DFT results

Compound & Case & Method & Remark & Result \\
\hline
oxygen-vacancy–fluorine complex near the interface of an amorphous La2O3 film on amorphous SiO2 & 0.3 Å deep in a-SiO2, measured from interface 1 & HSE06 & one site in one model & net spin magnetic moment in charge state +1 0.00 μ_B; shortest bond length of the F atom, to Si, charge state +1 1.649 Å; intrinsic atomic orbital charge, F atom, q = +1 -0.48 e \\
substitutional Si on the C site near the SiO2/4H-SiC(11-20) interface & 0.5 Å inside the 4H-SiC as measured from interface 1, site with 4 bonds to Si & HSE06 & one site in one model; involves a charge that breaks a bond of the interface's own & net spin magnetic moment in charge state -1 1 μ_B; shortest bond length of the Si atom, to O, charge state -1 1.682 Å; intrinsic atomic orbital charge, Si atom, q = -1 0.30 e; max. Hirshfeld spin per atom (Si, q = -1) 0.20 μ_B \\
V_Ge near the SiO2/Si0.75Ge0.25(001) interface with Si0.75Ge0.25 coherently strained to Si & 4.7 Å deep in Si0.75Ge0.25 from interface 2, site coordinated by 1 Ge and 3 Si & HSE06 & one site in one model & net spin magnetic moment in charge state +1 1 μ_B; shortest interatomic distance across the vacant site, Si-Ge, for charge state q = +1 2.99 Å; max. Hirshfeld spin per atom (Si, q = +1) 0.44 μ_B \\
interstitial O atom in the vicinity of the a-Al2O3/a-SiO2 interface & 0.3 Å into the amorphous SiO2 from interface 2, bonded to 1 Al + 1 O + 1 Si at charge 0, bonded to 3 Al at charge -2 & HSE06 & one site in one model & net spin magnetic moment in charge state 0 0.00 μ_B; O–O bond length, the shortest bond of the O atom, in charge state 0 1.438 Å; intrinsic atomic orbital charge, O atom, q = 0 -0.44 e \\
P on Cl's site in free-standing monolayer BiOCl & - & HSE06 & the same atoms are lower as another defect; a carrier spreads over the cell; such sites, shapes and spins missed their lab check & total magnetic moment (spin only) in charge state +1 1 μ_B; P–O bond length to the nearest neighbor (q = +1) 1.62 Å; Bader charge of the P atom in charge state +1 1.35 e \\
S on Si's site near the interface of pseudomorphic Si0.75Ge0.25 on Si(001) & 2.1 Å into Si from interface 1, 4-fold Si-coordinated site & HSE06 & one site in one model & net spin magnetic moment in charge state 0 0.00 μ_B; shortest bond length of the S atom, to Si, charge state 0 2.350 Å; intrinsic atomic orbital charge, S atom, q = 0 -0.18 e \\
near-interface H_i at the GaN(0001)/Al2SiO5 interface & GaN side of interface 1 ((0001) Ga face, adjoining Al2SiO5), distance 3.9 Å, bonded neighbors 1 N for charge +1 and 3 Ga for charge -1 & HSE06 & one site in one model; its depth differs with its charge & net spin magnetic moment in charge state -1 0.00 μ_B; shortest bond length of the H atom, to Ga, charge state -1 1.739 Å; intrinsic atomic orbital charge, H atom, q = -1 -0.24 e \\
an N vacancy near the interface of SiO2 on GaN(1-100) & 0.5 Å into the GaN from interface 1, at a site bonded to 3 Ga + 1 Si & HSE06 & one site in one model & net spin magnetic moment in charge state +2 1 μ_B; shortest interatomic distance across the vacant site, Si-Ga, for charge state q = +2 3.01 Å; max. Hirshfeld spin per atom (Ga, q = +2) 0.34 μ_B \\
W on Hf's site near the interface of monoclinic HfO2(001) on amorphous SiO2 & 1.1 Å into the monoclinic HfO2 layer from interface 2, 7-fold coordinated by O & HSE06 & one site in one model & net spin magnetic moment in charge state -1 3 μ_B; shortest bond length of the W atom, to O, charge state -1 1.961 Å; intrinsic atomic orbital charge, W atom, q = -1 1.33 e; max. Hirshfeld spin per atom (W, q = -1) 2.30 μ_B \\
interstitial O near the interface of Al2O3 on cation-terminated In0.5Ga0.5As(001) & 6.0 Å into the In0.5Ga0.5As from interface 2, the lower cation-terminated (001) face of In0.5Ga0.5As against Al2O3, bonded to 1 As + 1 Ga + 1 In at charge +2, bonded to 2 Ga + 2 In at charge -2 & HSE06 & one site in one model; its depth differs with its charge & net spin magnetic moment in charge state -2 0.00 μ_B; shortest bond length of the O atom, to Ga, charge state -2 1.953 Å; intrinsic atomic orbital charge, O atom, q = -2 -0.83 e \\
an N vacancy with added F near the interface of Si3N4 on Si(001) & 0.3 Å into the amorphous Si3N4 from interface 1 & HSE06 & one site in one model; the defect moves or rebonds away from this site; its depth differs with its charge & net spin magnetic moment in charge state 0 0.00 μ_B; shortest bond length of the F atom, to Si, charge state 0 1.674 Å; intrinsic atomic orbital charge, F atom, q = 0 -0.57 e \\
Ge monovacancy near the interface between HfO2 and Ge(001) & in Ge, d = 1.8 Å from interface 1 (top Ge(001) face/HfO2), site CN = 4 (Ge) & HSE06 & one site in one model; the defect moves or rebonds away from this site & net spin magnetic moment in charge state +4 0.00 μ_B; d(Ge–Ge), shortest across the vacancy in the +4 charge state 3.35 Å \\
S_ad on free-standing ML InSe & - & HSE06 & such sites, shapes and spins missed their lab check & total magnetic moment (spin only) in charge state -1 1 μ_B; S–Se bond length to the nearest neighbor (q = -1) 2.19 Å; Bader charge of the S atom in charge state -1 -0.62 e \\
interstitial O near the interface of amorphous Al2O3 on bixbyite In2O3(001) & 2.7 Å into the amorphous Al2O3 from interface 2, bonded to 1 Al + 1 In + 1 O at charge +2, bonded to 2 Al + 2 In at charge -2 & HSE06 & one site in one model & net spin magnetic moment in charge state 0 0.00 μ_B; O–O bond length, the shortest bond of the O atom, in charge state 0 1.467 Å; intrinsic atomic orbital charge, O atom, q = 0 -0.44 e \\
Ga vacancy near the pseudomorphic Al0.5Ga0.5N/GaN(0001) interface & in Al0.5Ga0.5N, 1.0 Å from interface 2 (GaN (000-1), N face, against Al0.5Ga0.5N), 4 N neighbours & HSE06 & one site in one model & net spin magnetic moment in charge state -2 1 μ_B; d(N–N), shortest across the vacancy in the -2 charge state 3.46 Å; max. Hirshfeld spin per atom (N, q = -2) 0.73 μ_B \\
F on S's site beside a vacancy of S across the layer in free-standing monolayer 2H-WS2 & - & HSE06 & the same atoms are lower as another defect; such sites, shapes and spins missed their lab check & total magnetic moment (spin only) in charge state -1 0.0 μ_B; F–W bond length to the nearest neighbor (q = -1) 2.17 Å; Bader charge of the F atom in charge state -1 -0.73 e \\
Ga vacancy near the pseudomorphic Al0.25Ga0.75N/GaN(0001) interface & 4.2 Å into the GaN from interface 2 (N-face (000-1) GaN against Al0.25Ga0.75N), site bonded to 4 N & HSE06 & one site in one model; the defect moves or rebonds away from this site & net spin magnetic moment in charge state +3 0.00 μ_B; d(N–N), shortest across the vacancy in the +3 charge state 1.26 Å \\
near-interface H_i at the Al0.25Ga0.75N(0001)/Al2O3 interface & z = 5.1 Å into the a-Al2O3 from interface 1, Al0.25Ga0.75N Ga face (0001) against amorphous Al2O3, coordination 1 O (q = +1) and 2 Al (q = -1) & HSE06 & one site in one model; the H stays a proton, with its electrons on the stack's own atoms & net spin magnetic moment in charge state 0 1 μ_B; shortest bond length of the H atom, to O, charge state 0 1.030 Å; intrinsic atomic orbital charge, H atom, q = 0 0.29 e; max. Hirshfeld spin per atom (Al, q = 0) 0.30 μ_B \\
F_Se in freestanding 1L WSe2 (2H phase, biaxial strain ε = +2%) & - & HSE06 & such sites, shapes and spins missed their lab check & total magnetic moment (spin only) in charge state -1 0.0 μ_B; F–W bond length to the nearest neighbor (q = -1) 2.13 Å; Bader charge of the F atom in charge state -1 -0.77 e \\
V_Si near the interface of a pseudomorphic Ge film on Si(001) & 0.7 Å into the Si from interface 1, at a site bonded to 2 Ge + 2 Si & HSE06 & one site in one model & net spin magnetic moment in charge state 0 0.00 μ_B; d(Ge–Ge), shortest across the vacancy in the 0 charge state 2.93 Å \\
substitutional N on an O site near the amorphous HfO2/amorphous InGa3Zn2O8 interface & interface 1, depth 5.5 Å into a-HfO2, 4 hafnium neighbors & HSE06 & one site in one model & net spin magnetic moment in charge state +2 1 μ_B; shortest bond length of the N atom, to O, charge state +2 1.332 Å; intrinsic atomic orbital charge, N atom, q = +2 -0.36 e; max. Hirshfeld spin per atom (N, q = +2) 0.55 μ_B \\
N vacancy plus H close to the interface between HfO2 and the (0001) face of GaN & 1.5 Å inside GaN from interface 1, HfO2/GaN on the (0001) Ga face & HSE06 & one site in one model; its depth differs with its charge & net spin magnetic moment in charge state 0 0.00 μ_B; shortest bond length of the H atom, to Ga, charge state 0 1.699 Å; intrinsic atomic orbital charge, H atom, q = 0 -0.21 e \\
one Kr atom on free-standing monolayer 1H-MoS2 with a hole of one ring (three Mo and three S columns) & in its physisorption well & HSE06-D3(BJ) on r²SCAN+rVV10 geometries & an electronic state is unsure & M_tot (spin) 2 μ_B; magnitude of the strongest oppositely oriented atomic moment, PAW-sphere integration 0.21 μ_B; largest per-atom magnetic moment, absolute size within its PAW sphere 0.88 μ_B \\
Ge on Ga's site with added H near the interface of Si3N4 on the polar faces of GaN & 3.2 Å inside GaN from interface 1, Si3N4/GaN on the (0001) Ga face & HSE06 & one site in one model & net spin magnetic moment in charge state 0 0.00 μ_B \\
one B atom on free-standing monolayer h-BN with a four-atom hole (one B and its three neighbours) & at the transition state for passing through & RPBE-D3(0) on r²SCAN+rVV10 geometries & bonds of the sheet break open; changing places with one of the sheet's atoms may be far easier & M_tot (spin) 1 μ_B \\
interfacial N dangling bond backed by two Ga and one Al, with F added, in Si3N4 on the polar faces of Al0.25Ga0.75N & 1.0 Å inside Al0.25Ga0.75N from interface 2, Si3N4/Al0.25Ga0.75N on the (000-1) N face & HSE06 & one site in one model; the passivant doesn't stay bonded at the defect; the defect moves or rebonds away from this site; its depth differs with its charge & net spin magnetic moment in charge state 0 2 μ_B; shortest bond length of the F atom, to Si, charge state 0 1.668 Å; intrinsic atomic orbital charge, F atom, q = 0 -0.55 e; max. Hirshfeld spin per atom (N, q = 0) 0.73 μ_B \\
an O vacancy near the interface of orthorhombic Hf0.5Zr0.5O2(100) on amorphous Al2O3 & 1.3 Å into the amorphous Al2O3 from interface 1, at a site bonded to 3 Al & HSE06 & one site in one model & net spin magnetic moment in charge state +1 1 μ_B; d(Al–Al), shortest across the vacancy in the +1 charge state 3.39 Å; max. Hirshfeld spin per atom (Al, q = +1) 0.47 μ_B \\
an extra Co atom in amorphous SiOₓ with x = 1.5 & charge +1, mean over cells & r2SCAN & the glass is a bond-switching model & net spin moment at the migration saddle point 1 μ_B; NN distance of Co (migration transition state, TS) 1.96 Å; distortion energy of the amorphous matrix at the saddle point for migration 1.78 eV \\
substitutional Ga on the As site near the interface of HfO2 on GaAs(110) & at 5.2 Å into GaAs off interface 1, the GaAs (110) upper face bordering HfO2, with bonds to 4 Ga & HSE06 & one site in one model & net spin magnetic moment in charge state 0 0.00 μ_B; Ga–Ga bond length, the shortest bond of the Ga atom, in charge state 0 2.376 Å; intrinsic atomic orbital charge, Ga atom, q = 0 -0.09 e \\
substitutional N on the O site near the interface of Al2O3 on GaN(0001) & N-face (000-1) GaN/a-Al2O3 interface 2, site 1.8 Å into the Al2O3, bonded to 3 Al & HSE06 & one site in one model & net spin magnetic moment in charge state +3 0.00 μ_B; shortest bond length of the N atom, to O, charge state +3 1.211 Å; intrinsic atomic orbital charge, N atom, q = +3 -0.12 e \\
As vacancy near the interface of pseudomorphic In0.5Al0.5As on In0.5Ga0.5As(001) & 6.6 Å deep in In0.5Ga0.5As from interface 1, site coordinated by 2 Ga and 2 In & HSE06 & one site in one model; the defect moves or rebonds away from this site & net spin magnetic moment in charge state -3 0.00 μ_B; shortest interatomic distance across the vacant site, Ga-In, for charge state q = -3 2.66 Å \\
extra silver atom in amorphous hydrogenated silicon carbide (a-SiC:H) with H content of 42% & charge state 0, averaged over the lowest-energy site in each cell & r2SCAN & the glass is a bond-switching model & total spin moment of the cell 1 μ_B \\